Simulation summary

| compound | space group | system | functional | result |
|---|---|---|---|---|
| Ti3CN2 | No. 164 | - | HSE06 | DOS near E_F (about ±0.2 eV) 0.314 states/eV per atom |
| BaPbNb2O6 | No. 225 | at 7.5 gigapascals | LDA | DOS near E_F (about ±0.2 eV) 0.278 states/eV per atom |
| VTaCSe2 | No. 156 | -0.75% biaxial strain parallel to (11-20) | r²SCAN+D3(BJ) | DOS near E_F (about ±0.2 eV) 0.216 states/eV per atom; strain energy E_s 1.081 meV/atom; mean in-plane normal stress in the tension-positive convention -1.449 GPa |
| PdAl2 | No. 225 | +1.2% biaxial strain parallel to (001) | LAK | DOS near E_F (about ±0.2 eV) 0.374 states/eV per atom; average v_F 10.99 10⁵ m/s; strain energy E_s 2.138 meV/atom; mean in-plane normal stress in the tension-positive convention 1.568 GPa |
| CuNiSb | No. 129 | lattice parameters set to RhNiSb values | PBEsol | DOS near E_F (about ±0.2 eV) 0.658 states/eV per atom; direction-averaged ω_p 5.376 eV; Drude ħω_p (ab-plane component) 5.261 eV; Drude plasma energy ħω_p along the c axis 5.598 eV; direction-averaged ρλ 9.274 10⁻¹⁶ Ω m²; resistivity–mean free path product in the basal plane 9.002 10⁻¹⁶ Ω m² |
| Na2CuAsTe4 | No. 121 | - | v2-sregTM | DOS near E_F (about ±0.2 eV) 0.515 states/eV per atom |
| YHfIrZn | No. 216 | - | r²SCAN-L | DOS near E_F (about ±0.2 eV) 0.560 states/eV per atom; average v_F 3.734 10⁵ m/s |
| Ta2ZrAsP2 | No. 38 | - | r²SCAN+SOC | DOS near E_F (about ±0.2 eV) 0.676 states/eV per atom |
| Fr2CuCl5 | No. 123 | - | r2SCAN | DOS near E_F (about ±0.2 eV) 0.366 states/eV per atom; spin polarization near E_F 62.97 %; largest atomic spin magnetic moment 0.562 μ_B |
| Ga2AlAsSb2 | P3m1 | +2.25% uniaxial strain along [0001] | PBEsol | DOS near E_F (about ±0.2 eV) 0.035 states/eV per atom; strain energy E_s 4.244 meV/atom; longitudinal stress in uniaxial tension (+) or compression (−) 2.256 GPa |
| Sn3C | No. 166 | - | HSEsol | DOS near E_F (about ±0.2 eV) 0.258 states/eV per atom |
| Hf3S2Se2Te2 | No. 156 | -2.25% biaxial strain parallel to (0001) | LDA | DOS near E_F (about ±0.2 eV) 0.248 states/eV per atom |